Computed values

At the hybrid DFT (HSE06) level, tetragonal KLi2AgBr4 in I-42m, #121 shows a computed band gap of 4.45 eV.
At the hybrid DFT (HSE06) level, Sc2Pt2GeSi3 in Cm shows a computed band gap of 0.00 eV.